Calculated properties

Formula, Symmetry, Theory, Result
SnNbSb, No. 69, r²SCAN, Nb 4d orbital occupancy per atom 4.4; normalized first moment of the occupied Nb 4d projected density of states about EF -2.36 eV; Sn 5s orbital occupancy per atom 1.4; normalized first moment of the occupied Sn 5s projected density of states about EF -7.30 eV; Sn 5p orbital occupancy per atom 2.6; normalized first moment of the occupied Sn 5p projected density of states about EF -3.01 eV
IrCoFeNb, No. 47, r²SCAN, Ir 5d orbital occupancy per atom 8.0; normalized first moment of the occupied Ir 5d projected density of states about EF -3.53 eV
Pd5Mn2Ge, No. 55, r²SCAN, Ge 4p orbital occupancy per atom 2.9; normalized first moment of the occupied Ge 4p projected density of states about EF -4.39 eV
Hf2PdCu3Al2, P3m1, r²SCAN, Al 3p orbital occupancy per atom 2.6; normalized first moment of the occupied Al 3p projected density of states about EF -3.18 eV
Zr8Ge2C3N3, P-3m1, r²SCAN, Zr 4d orbital occupancy per atom 2.7; normalized first moment of the occupied Zr 4d projected density of states about EF -3.43 eV; Ge 4s orbital occupancy per atom 1.5; normalized first moment of the occupied Ge 4s projected density of states about EF -8.80 eV; Ge 4p orbital occupancy per atom 2.8; normalized first moment of the occupied Ge 4p projected density of states about EF -2.93 eV
NpBiCl2F6, No. 59, r2SCAN+rVV10, Bi 6s orbital occupancy per atom 1.9; band center ε_6s − E_VBM of occupied Bi states -8.41 eV; Bi 6p orbital occupancy per atom 1.3; band center ε_6p − E_VBM of occupied Bi states -2.97 eV; Np 6d orbital occupancy per atom 1.2; band center ε_6d − E_VBM of occupied Np states -4.65 eV
Cs2NaFe(CN)6, P21/c, r²SCAN, Cs 5p orbital occupancy per atom 6.0; band center ε_5p − E_VBM of occupied Cs states -6.92 eV; Fe 3d orbital occupancy per atom 6.6; band center ε_3d − E_VBM of occupied Fe states -2.21 eV; C 2p orbital occupancy per atom 2.5; band center ε_2p − E_VBM of occupied C states -3.42 eV
RhMn2S4, No. 12, r²SCAN, Mn 3d orbital occupancy per atom 5.3; normalized first moment of the occupied Mn 3d projected density of states about EF -3.34 eV; Rh 4d orbital occupancy per atom 7.9; normalized first moment of the occupied Rh 4d projected density of states about EF -3.18 eV; S 3p orbital occupancy per atom 4.7; normalized first moment of the occupied S 3p projected density of states about EF -4.04 eV
CuCrP2S6, P21/c, r2SCAN+rVV10, Cu 3d orbital occupancy per atom 9.7; band center ε_3d − E_VBM of occupied Cu states -1.33 eV; Cr 3d orbital occupancy per atom 4.7; band center ε_3d − E_VBM of occupied Cr states -2.12 eV; P 3p orbital occupancy per atom 2.9; S 3p orbital occupancy per atom 4.5
ThSrNa2S4, No. 10, r2SCAN+rVV10, Th 6d orbital occupancy per atom 2.3; Th 5f orbital occupancy per atom 0.7; band center ε_5f − E_VBM of occupied Th states -0.92 eV; S 3p orbital occupancy per atom 5.0; band center ε_3p − E_VBM of occupied S states -1.26 eV
CsGaSe2O8, No. 12, r²SCAN, Se 4p orbital occupancy per atom 1.4; band center ε_4p − E_VBM of occupied Se states -5.33 eV; O 2p orbital occupancy per atom 4.9; band center ε_2p − E_VBM of occupied O states -2.20 eV
ZrY3N4, No. 65, r²SCAN, Y 4d orbital occupancy per atom 1.5; normalized first moment of the occupied Y 4d projected density of states about EF -3.71 eV; Zr 4d orbital occupancy per atom 2.2; normalized first moment of the occupied Zr 4d projected density of states about EF -3.96 eV; N 2p orbital occupancy per atom 4.2; normalized first moment of the occupied N 2p projected density of states about EF -3.79 eV
Pb4KCs3, No. 63, r²SCAN, Cs 5p orbital occupancy per atom 6.0; band center ε_5p − E_VBM of occupied Cs states -10.46 eV; K 3p orbital occupancy per atom 6.0; band center ε_3p − E_VBM of occupied K states -15.22 eV; Pb 6s orbital occupancy per atom 1.7; band center ε_6s − E_VBM of occupied Pb states -7.84 eV
C3H6N4O, P21/c, r2SCAN+rVV10, N 2p orbital occupancy per atom 3.2; band center ε_2p − E_VBM of occupied N states -4.14 eV
InIrRhSc, No. 216, r²SCAN, Sc 3d orbital occupancy per atom 1.8; normalized first moment of the occupied Sc 3d projected density of states about EF -2.90 eV; Rh 4d orbital occupancy per atom 8.4; normalized first moment of the occupied Rh 4d projected density of states about EF -2.76 eV; Ir 5d orbital occupancy per atom 8.1; normalized first moment of the occupied Ir 5d projected density of states about EF -2.89 eV
C4H5O3F3, No. 5, r2SCAN+rVV10, C 2p orbital occupancy per atom 2.2; band center ε_2p − E_VBM of occupied C states -5.01 eV; H 1s orbital occupancy per atom 0.6; band center ε_1s − E_VBM of occupied H states -5.17 eV; O 2p orbital occupancy per atom 4.7; band center ε_2p − E_VBM of occupied O states -3.36 eV
Ca3MgBr2Cl6, C2/m, r2SCAN+rVV10, Br 4p orbital occupancy per atom 5.7; band center ε_4p − E_VBM of occupied Br states -0.91 eV; Cl 3p orbital occupancy per atom 5.8; band center ε_3p − E_VBM of occupied Cl states -1.49 eV
In2BaSi2, No. 63, r²SCAN, Si 3p orbital occupancy per atom 3.1; normalized first moment of the occupied Si 3p projected density of states about EF -3.27 eV
PbPdEr, No. 189, r²SCAN, Pb 6p orbital occupancy per atom 2.8; normalized first moment of the occupied Pb 6p projected density of states about EF -2.90 eV
Zn2RhLa, No. 59, r²SCAN, Zn 3d orbital occupancy per atom 10; normalized first moment of the occupied Zn 3d projected density of states about EF -7.45 eV
ThLiAsO, No. 129, r²SCAN, Th 6d orbital occupancy per atom 1.8; band center ε_6d − E_VBM of occupied Th states -4.26 eV; Th 5f orbital occupancy per atom 0.6; band center ε_5f − E_VBM of occupied Th states -3.12 eV; As 4s orbital occupancy per atom 1.6; band center ε_4s − E_VBM of occupied As states -9.97 eV
ZnCu3Ca3, No. 63, r²SCAN, Cu 3d orbital occupancy per atom 9.9; normalized first moment of the occupied Cu 3d projected density of states about EF -3.08 eV; Zn 3d orbital occupancy per atom 10; normalized first moment of the occupied Zn 3d projected density of states about EF -7.35 eV
Cs3LiI4, Cmcm, r2SCAN+rVV10, Cs 5p orbital occupancy per atom 6.0; band center ε_5p − E_VBM of occupied Cs states -7.02 eV; I 5p orbital occupancy per atom 5.7; band center ε_5p − E_VBM of occupied I states -0.59 eV
CuNiGdSi2, No. 119, r²SCAN, Gd 5d orbital occupancy per atom 2.4; normalized first moment of the occupied Gd 5d projected density of states about EF -2.91 eV; Gd 4f orbital occupancy per atom 7.0; normalized first moment of the occupied Gd 4f projected density of states about EF -4.97 eV; Ni 3d orbital occupancy per atom 8.9; normalized first moment of the occupied Ni 3d projected density of states about EF -2.08 eV
RuYLa2, No. 63, r²SCAN, La 5d orbital occupancy per atom 2.3; normalized first moment of the occupied La 5d projected density of states about EF -1.64 eV; La 4f orbital occupancy per atom 0.2; normalized first moment of the occupied La 4f projected density of states about EF -1.44 eV; Y 4d orbital occupancy per atom 1.8; normalized first moment of the occupied Y 4d projected density of states about EF -1.51 eV
TiCuBaSe3, No. 63, r²SCAN, Se 4p orbital occupancy per atom 5.0; band center ε_4p − E_VBM of occupied Se states -3.35 eV
BaPb2CdBr8, P2/m, r2SCAN+rVV10, Ba 5p orbital occupancy per atom 6.0; band center ε_5p − E_VBM of occupied Ba states -11.68 eV; Pb 6s orbital occupancy per atom 2.0; band center ε_6s − E_VBM of occupied Pb states -6.45 eV; Pb 6p orbital occupancy per atom 1.3; Cd 4d orbital occupancy per atom 10
Ga3Zn3Ti, No. 166, r²SCAN, Ga 4p orbital occupancy per atom 2.5; normalized first moment of the occupied Ga 4p projected density of states about EF -3.72 eV
BaLa4Ti4O15, P3c1, r²SCAN, Ti 3d orbital occupancy per atom 2.0; band center ε_3d − E_VBM of occupied Ti states -2.73 eV; O 2p orbital occupancy per atom 4.9; band center ε_2p − E_VBM of occupied O states -1.80 eV
Cs2LiVF6, C2/m, r2SCAN+U, Cs 5p orbital occupancy per atom 6.0; band center ε_5p − E_VBM of occupied Cs states -7.58 eV; V 3d orbital occupancy per atom 3.0; band center ε_3d − E_VBM of occupied V states -2.45 eV; F 2p orbital occupancy per atom 5.7; band center ε_2p − E_VBM of occupied F states -4.51 eV
Ca3AgAl3Ge2, P-62m, r²SCAN, Ge 4p orbital occupancy per atom 3.6; normalized first moment of the occupied Ge 4p projected density of states about EF -2.44 eV
Cu2CeLaO2Te2, No. 99, r²SCAN, Te 5s orbital occupancy per atom 1.7; band center ε_5s − E_VBM of occupied Te states -12.27 eV; Te 5p orbital occupancy per atom 4.7; band center ε_5p − E_VBM of occupied Te states -3.82 eV